Simulation summary

We ran rev-vdW-DF2 on adsorbed NH2NH on the iridium (111) surface already bearing 1.2 methylcyclopentadienyl groups per square nanometer (1.61 nm² of surface per periodic cell) and found that its shortest N–Ir bond length between adsorbate and surface is 2.10 Å, its intramolecular N–H bond length of the adsorbed species is 1.03 Å and its r(N–N) within the adsorbate is 1.45 Å.